vapor-phase conversion of MoOCl4 and Zn(C2H5)2 into MoO(C2H5)Cl3 and Zn(C2H5)Cl by exchange of ligands
functional: r²SCAN-D4//ωB97X-D3(BJ)
remark: not checked against measurements
298 K reaction enthalpy: -80.7 kJ/mol

oxidative addition reaction PtCl2(CO)2 + SiH4 → PtH(SiH3)Cl2(CO)2 in the gas phase
functional: PW6B95-D3(BJ)//ωB97X-D3(BJ)
remark: the same calculation in ωB97M-V missed its lab check on transition metals' reaction enthalpies
298 K reaction enthalpy: 35.4 kJ/mol

gas-phase proton-transfer reaction MoCl4 + HCOOH → Mo(HCOO)Cl3 + HCl
functional: PW6B95-D3(BJ)//ωB97X-D3(BJ)
remark: the same calculation in ωB97M-V missed its lab check on transition metals' reaction enthalpies
298 K reaction enthalpy: 15.9 kJ/mol

the gas-phase reaction SiCl(CH3)3 + cyclo[OSiH2OSiH2] → Si(CH3)3(OSiH2OSiH2Cl), second reactant: a molecular model of a siloxane ring of two Si; surface modeled: silica
functional: PW6B95-D3(BJ)//ωB97X-D3(BJ)
remark: not checked against measurements
298 K reaction enthalpy: -133.6 kJ/mol

protolysis reaction ScCl3(g) + HN(CH3)2(g) → Sc(N(CH3)2)Cl2(g) + HCl(g)
functional: CCSD(T)//ωB97X-D3(BJ)
remark: the same calculation in ωB97M-V missed its lab check on transition metals' reaction enthalpies
298 K reaction enthalpy: 76.7 kJ/mol

the gas-phase reaction MoF6 + H2 → MoHF5 + HF
functional: r²SCAN-D4//PBE0-D3(BJ)
remark: not checked against measurements
ΔH_298K for the reaction: 135.1 kJ/mol

gas-phase reaction WO2Br2 + NH3 → WO2Br(NH2) + HBr
functional: PBE0-D3(BJ)
remark: not checked against measurements
ΔH_298K for the reaction: 35.5 kJ/mol
ΔS_rxn at 298 K and 1 bar: 1 J/(mol K)

gas-phase reaction BiH2(NHMe) → BiH3 + HN=CH2
functional: CCSD(T)//PBE0-D3(BJ)
remark: not checked against measurements
ΔH_298K for the reaction: 74.1 kJ/mol

gas-phase reaction CH3NCNCH3 → CH3NCN + CH3
functional: ωB97M-V//PBE0-D3(BJ)
ΔH_298K of reaction: 292.6 kJ/mol

gas-phase reaction Mo(NMe2)4 + HF → MoF(NMe2)3 + HNMe2
functional: PBE0-D3(BJ)
remark: not checked against measurements
ΔH_298K for the reaction: -41.4 kJ/mol
ΔS_rxn at 298 K and 1 bar: 44 J/(mol K)

the gas-phase reaction SeH(OtBu) → Se + tBuOH
functional: r²SCAN-D4//PBE0-D3(BJ)
remark: not checked against measurements
ΔH_298K for the reaction: 101.3 kJ/mol

gas-phase reaction Rh(Me-amd)(CO)2 → Rh(CO)2 + Me-amd, Me-amd: N,N'-dimethylacetamidinate
functional: rev-vdW-DF2//PBE0-D3(BJ)
remark: not checked against measurements
ΔH_298K of reaction: 374.1 kJ/mol

bimolecular gas-phase abstraction step SiCl3 + MoOF4 → SiCl3F + MoOF3
functional: r²SCAN-D4//ωB97X-D3(BJ)
remark: the same calculation in ωB97M-V missed its lab check on transition metals' reaction enthalpies
298 K reaction enthalpy: -157.3 kJ/mol

gas-phase reaction Al(CH3)Cl2 → Al(CH3)Cl + Cl
functional: PBE0-D3(BJ)
remark: not checked against measurements
ΔH_298K of reaction: 483.7 kJ/mol
ΔS_rxn (298 K, 1 bar): 140 J/(mol K)

gas-phase reaction Mo(Me-amd)3 + H2 → MoH(Me-amd)2 + HMe-amd, Me-amd: N,N'-dimethylacetamidinato
functional: ωB97M-V//PBE0-D3(BJ)
remark: not checked against measurements
ΔH_298K for the reaction: 132.4 kJ/mol
ΔG_rxn at 298 K and 1 bar: 116 kJ/mol
ΔG_rxn at 500 K and 1 bar: 101 kJ/mol
ΔG_rxn at 700 K and 1 bar: 86 kJ/mol

gas-phase reaction SeH(vinyl) → Se + C2H4
functional: ωB97M(2)//PBE0-D3(BJ)
remark: not checked against measurements
ΔH_298K for the reaction: 160.9 kJ/mol